DFT results

Q: What does r2SCAN give for BN2Sc (Pmc21)?
A: The CBM effective mass is 1.02 m_0.

Q: What does vdW-DF-cx give for GeO6Si2 (C222) (remark: doubtful: the cell and its end members may not have kept one structure)?
A: The mixing energy relative to SiO2 and GeO2 in the P6422 structure is 10.11 meV atom⁻¹.

Q: What does LDA give for a neutral Na vacancy (site 1 of 2) in Na2Zn3Te4 (P-43m) (36-atom cell, from the pure elements)?
A: The E_f is 1.13 eV.

Q: What does PBEsol give for lead at a substitutional site in beta-tin (doped with 6.25% lead)?
A: The density of states within about 0.4 eV of the Fermi energy is 0.497 states/eV per atom.